First-principles data

vanadium nitride [P-6m2], Mg diffusing interstitially by r2SCAN (remark: not checked against measurements) -> migration barrier (along [001]) 1.38 eV, migration barrier (in all three dimensions) 1.41 eV, solution energy at the highest saddle (against bulk Mg) 11.63 eV
reaction Hf(N(CH3)2)3(NH)* → Hf(N(CH3)2)3N* + H* on Hf/N-terminated HfN(100) by rev-vdW-DF2 (remark: this method puts whole depositions too far uphill) -> reaction energy (each species adsorbed separately) 0.21 eV
monoclinic gallium oxide, Ga-site Ca paired with an O vacancy, charge 0, spin 1/2, on the O site with 3 Ga at a mean 1.91 Å and the Ga site with 6 O at a mean 2.00 Å, about C1 symmetry, nucleus: O with 3 Ga at 1.85 to 1.97 Å, 3.28 Å from the atom with the most spin by PBEsol on HSE06 geometries (remark: this charge is never the stable one) -> isotropic ¹⁷O hyperfine coupling a -17.2 MHz, axial ¹⁷O hyperfine coupling b (A∥ = a + 2b) -1.79 MHz, quadrupole coupling eQVzz/h of ¹⁷O 4.61 MHz, net spin on the atom (in its Voronoi cell) 0.023 electrons
GaN with dual cation substitution by Sr (8.33%) and Si (8.33%) in the layered-hexagonal (h-BN-type) phase, layers held planar, zero stress, one Ga40Sr4Si4N48 special quasirandom structure (SQS) by r2SCAN+rVV10 -> volume per cation site 23.02 Å³, c/a ratio 1.371
diamond-cubic Ge [Fd-3m], As on Ge's site next to Bi on Ge's site, in its lowest form at each charge by r2SCAN (remark: the pair may not be bound) -> relaxation volume (charge +2, Fermi level at the valence band top) 22.2 Å³, relaxation volume (charge +2, Fermi level at the conduction band bottom) 37.1 Å³, slope of the formation energy with tensile biaxial strain in the (001) plane (charge +2, Fermi level at the valence band top) -129 meV/%, slope of the formation energy with tensile strain under uniaxial stress along [110] (charge +2, Fermi level at the valence band top, minimum over orientations) -65 meV/%, slope of the formation energy with tensile strain under uniaxial stress along [110] (charge +2, Fermi level at the valence band top, maximum over orientations) -61 meV/%
bare Au(111), surface Au atom (bonded to 2 H and 9 Au; 0.2 Å above the adsorbate-free surface's top heavy atom) beside the adsorbed product of the step H2 → H* + H* (H2 dissociates at a bond to H), coverage 0.86 per nm² by PBEsol ΔSCF on r2SCAN+rVV10 geometries (remark: the real surface's full reconstruction is left out; the product may have lower forms) -> core-level Au 4f7/2 binding energy (from the Fermi level, calibrated to one measured line) 84.01 eV, core-level Au 4f7/2 binding-energy shift (relative to the substrate's own line) 0.07 eV
zinc orthostannate [P4122], Ag at an interstitial site, μi = μi(pure element) for every species by HSE06 (remark: a lower state may be missing; not checked against measurements) -> formation energy with Fermi level in mid gap 2.72 eV, most stable charge with Fermi level in mid gap 1 e, formation energy with Fermi level at valence band top (charge +2) 0.19 eV, formation energy with Fermi level at valence band top (charge +1) 1.06 eV
V_O–2H complex near the o-Hf0.5Zr0.5O2(100)/a-SiO2 interface, z = 1.9 Å into amorphous SiO2, with z = 0 at interface 1 by HISS (remark: one site in one model; the passivant doesn't stay bonded at the defect; not checked against measurements) -> binding energy (positive if bound) relative to 2 free H atoms (charge 0 before and after) 4.34 eV, binding energy (positive if bound) relative to 2 free H atoms (Fermi level at mid-gap of orthorhombic Hf0.5Zr0.5O2) 6.56 eV
InGaZnO4 glass, reaction In-O + H2S → In-SH + H-O of one molecule with one In-O bond, one typical site with d(In–O) = 2.12 Å, CN(attacked In) = 5 O, CN(leaving O) = 4 In, ∠In–O–In = 90°, 99° and 117° to this bond by PBE0-D3(BJ) on r2SCAN+rVV10 geometries (remark: a learned potential made the glass) -> calculated gap of the cell at Γ (before the molecule comes) 3.24 eV, calculated gap of the cell at Γ (with the molecule beside it, before it reacts) 3.00 eV
hydroxylated monoclinic HfO2(-111), with 2.3 terminal OH and 2.3 bridging OH per nm², band of the bend of OH bonded to two Hf (the lower in wavenumber of 2 such; 2 modes per cell) at the reacting site before the step O-H* + SiCl4 → O-SiCl3* + HCl, 1.3 nm² cell by PBEsol (remark: not checked against measurements) -> infrared intensity (per cell, field normal to the surface) 43 km/mol
the gas-phase reaction LaCp2(NHMe) → LaCp2 + NHMe by a collision-limit estimate on PBE0-D3(BJ) (remark: not checked against measurements) -> log10 of an upper bound on the high-pressure rate constant in s⁻¹ (200 °C) -18.8, log10 of an upper bound on the high-pressure rate constant in s⁻¹ (300 °C) -12.1, log10 of an upper bound on the high-pressure rate constant in s⁻¹ (400 °C) -7.5
oxygen vacancy near the interface of germanium (001) with HfO2, 0.4 Å into the amorphous HfO2 from interface 1, the upper (001) face of Ge against HfO2, total charge +2, reaction: H in the O vacancy + H on a nearby anion → the vacancy + H2 by HISS (remark: one path at one site in one model; not checked against measurements) -> forward barrier 1.74 eV
the reaction CH2NCH* → CH2NC* + H* on Al/Cu-terminated η2-CuAl(001) (axes b < c < a) by rev-vdW-DF2 -> C-H distance in the transition state (breaking bond) 1.68 Å, magnitude of the transition state's imaginary frequency (rigid slab) 553 cm-1, net Bader charge on the adsorbate in the transition state -1.56 e, zero-point correction to the forward barrier -0.17 eV
α-cristobalite SiO2(101) with 4.9 single silanols per nm², band of the Si-O stretch of OH bonded to Si (mixed with the bend of OH bonded to Si; motion of the slab's own bonds; 5 modes per cell) at the reacting site after the step Hf-O-H* + AlMe3 → Hf-O-AlMe2* + CH4 (earlier: HfCl4 binds at O-H and loses Cl as HCl, then H2O replaces the grafted group's Cl with OH, releasing HCl (three times)), 1.6 nm² cell by rev-vdW-DF2 (remark: such values missed their lab check in r2SCAN+rVV10; the product may have lower forms) -> harmonic wavenumber (intensity-weighted mean) 921 cm-1
otherwise H-saturated Si(110) surface, band of the rock of SiH2 bonded to Ge and Si (mixed with the rock of SiH3 bonded to Si; one mode per cell) at the reacting site after the step Si2H6(g) → Si2H5* + H* (at two bonded surface atoms (bare Si and bare Ge)), cell covering 1.3 square nanometres by rev-vdW-DF2 (remark: the product may have lower forms; less sure, as it couples to atoms that were held) -> harmonic wavenumber 313 cm-1
HZO [Pc], Hf-site Mg paired with Hf-site Ta, polar orthorhombic phase, Hf and Zr in alternate (001) planes, charge -2, spin 1/2, about C1 symmetry, nucleus: Mg with 6 O at 2.07 to 2.30 Å, part of the defect, 3.59 Å from the atom with the most spin by HSE06 (remark: the isotropic part lacks core polarization) -> isotropic ²⁵Mg hyperfine coupling a 0.01 MHz, axial ²⁵Mg hyperfine coupling b (A∥ = a + 2b) -0.09 MHz